Computed values

[r2SCAN] diffusion of the Ta vacancy along the (11-21) twin boundary in WC-type TaN (remark: not checked against measurements): E_segr vs the same defect in bulk TaN (<0 = bound) = -1.05 eV